Ga3Rh2Hf3 (P-62m) / r2SCAN / ε″ (interband, 3 eV) 17 / ε″ (interband, 5 eV) 11
Ru2W (C2/m) / r2SCAN / ε″ (interband, 0.5 eV) 78 / ε″ (interband, 0.75 eV) 76 / ε″ (interband, 1 eV) 62 / ε″ (interband, 1.25 eV) 53 / ε″ (interband, 1.5 eV) 47 / ε″ (interband, 2 eV) 43
InNbTa4 (C2/m) / r2SCAN / ε″ (interband, 3 eV) 17 / ε″ (interband, 5 eV) 14
In3Pd4La2 (Cmce) / r2SCAN / ε″ (interband, 0.5 eV) 79 / ε″ (interband, 0.75 eV) 53 / ε″ (interband, 1 eV) 34 / ε″ (interband, 1.25 eV) 26 / ε″ (interband, 1.5 eV) 22 / ε″ (interband, 2 eV) 15
ZnAl5S8 (F-43m) / r2SCAN / ε″ (interband, 0.5 eV) 6.1 / ε″ (interband, 0.75 eV) 2.9 / ε″ (interband, 1 eV) 1.4 / ε″ (interband, 1.25 eV) 0.28 / ε″ (interband, 1.5 eV) 0.07 / ε″ (interband, 2 eV) 0.18
La3MgNi8 (R3m) / r2SCAN / ε″ (interband, 3 eV) 17 / ε″ (interband, 5 eV) 9.6
AuPt2IrBa8 (Cmmm) / r2SCAN / ε″ (interband, 0.5 eV) 15 / ε″ (interband, 0.75 eV) 28 / ε″ (interband, 1 eV) 24 / ε″ (interband, 1.25 eV) 19 / ε″ (interband, 1.5 eV) 16 / ε″ (interband, 2 eV) 8.5
RhNiFeTa (Pmmm) / r2SCAN / ε″ (interband, 3 eV) 29 / ε″ (interband, 5 eV) 9.4
BiAu2CaSb (P2_1/m) / r²SCAN+rVV10 / ε″ (interband, 0.5 eV) 31 / ε″ (interband, 0.75 eV) 32 / ε″ (interband, 1 eV) 33 / ε″ (interband, 1.25 eV) 33 / ε″ (interband, 1.5 eV) 28 / ε″ (interband, 2 eV) 22
BiLa6As3P2 (C2/m) / r²SCAN+rVV10 / ε″ (interband, 3 eV) 8.9 / ε″ (interband, 5 eV) 7.9
CaRu4P3 (P4/mmm) / r2SCAN / ε″ (interband, 3 eV) 12 / ε″ (interband, 5 eV) 9.6
Ti3W3B4 (Amm2) / r2SCAN / ε″ (interband, 3 eV) 16 / ε″ (interband, 5 eV) 12
InCa2SbP (P2_1/m) / r²SCAN+rVV10 / ε″ (interband, 0.5 eV) 16 / ε″ (interband, 0.75 eV) 19 / ε″ (interband, 1 eV) 19 / ε″ (interband, 1.25 eV) 14 / ε″ (interband, 1.5 eV) 11 / ε″ (interband, 2 eV) 7.5
AuBa3O (C2/m) / r²SCAN+rVV10 / ε″ (interband, 0.5 eV) 29 / ε″ (interband, 0.75 eV) 24 / ε″ (interband, 1 eV) 18 / ε″ (interband, 1.25 eV) 12 / ε″ (interband, 1.5 eV) 10 / ε″ (interband, 2 eV) 7.6
TiS (titanium monosulfide) (Pnma) / r2SCAN / ε″ (interband, 3 eV) 8.2 / ε″ (interband, 5 eV) 6.0
InMo4Ti5 (P4/mmm) / r2SCAN / ε″ (interband, 3 eV) 19 / ε″ (interband, 5 eV) 13
Zn9Ga2Al (P4/mmm) / r2SCAN / ε″ (interband, 3 eV) 10 / ε″ (interband, 5 eV) 1.5
Zn2Sc2Y (P4/mbm) / r2SCAN / ε″ (interband, 0.5 eV) 112 / ε″ (interband, 0.75 eV) 63 / ε″ (interband, 1 eV) 44 / ε″ (interband, 1.25 eV) 24 / ε″ (interband, 1.5 eV) 17 / ε″ (interband, 2 eV) 9.6
Ba2Pt4ZnGa3 (P-4m2) / r2SCAN / ε″ (interband, 0.5 eV) 51 / ε″ (interband, 0.75 eV) 47 / ε″ (interband, 1 eV) 34 / ε″ (interband, 1.25 eV) 24 / ε″ (interband, 1.5 eV) 17 / ε″ (interband, 2 eV) 15
Au4La3Si2 (C2/m) / r2SCAN / ε″ (interband, 3 eV) 8.2 / ε″ (interband, 5 eV) 9.6
VFeCoNi (Pmmm) / r2SCAN / ε″ (interband, 3 eV) 26 / ε″ (interband, 5 eV) 7.1
Ag2F3 (R-3c) / r2SCAN / ε″ (interband, 3 eV) 0.14 / ε″ (interband, 5 eV) 0.86
PaHCl (R-3m) / r²SCAN+rVV10 / ε″ (interband, 0.5 eV) 33 / ε″ (interband, 0.75 eV) 14 / ε″ (interband, 1 eV) 16 / ε″ (interband, 1.25 eV) 22 / ε″ (interband, 1.5 eV) 19 / ε″ (interband, 2 eV) 9.7
ZrYAs (P4/nmm) / r2SCAN / ε″ (interband, 3 eV) 12 / ε″ (interband, 5 eV) 8.5
Y3Ru2Hg (P4/mmm) / r2SCAN / ε″ (interband, 0.5 eV) 49 / ε″ (interband, 0.75 eV) 23 / ε″ (interband, 1 eV) 24 / ε″ (interband, 1.25 eV) 18 / ε″ (interband, 1.5 eV) 16 / ε″ (interband, 2 eV) 15
AlFe2Si (Fm-3m) / r2SCAN / ε″ (interband, 3 eV) 12 / ε″ (interband, 5 eV) 7.3
PtNiSc2 (Amm2) / r2SCAN / ε″ (interband, 0.5 eV) 42 / ε″ (interband, 0.75 eV) 35 / ε″ (interband, 1 eV) 27 / ε″ (interband, 1.25 eV) 26 / ε″ (interband, 1.5 eV) 24 / ε″ (interband, 2 eV) 19
BiAl2Sc5 (I4/mcm) / r2SCAN / ε″ (interband, 3 eV) 11 / ε″ (interband, 5 eV) 7.4
InHg2Se (C2/m) / r²SCAN+rVV10 / ε″ (interband, 3 eV) 15 / ε″ (interband, 5 eV) 5.5
AgTe2 (Pa-3) / r²SCAN+rVV10 / ε″ (interband, 0.5 eV) 39 / ε″ (interband, 0.75 eV) 21 / ε″ (interband, 1 eV) 10 / ε″ (interband, 1.25 eV) 7.8 / ε″ (interband, 1.5 eV) 6.2 / ε″ (interband, 2 eV) 11
ZrCoPtIn (F-43m) / r2SCAN / ε″ (interband, 3 eV) 17 / ε″ (interband, 5 eV) 11
SnZn2Hf (P4/mmm) / r2SCAN / ε″ (interband, 3 eV) 20 / ε″ (interband, 5 eV) 11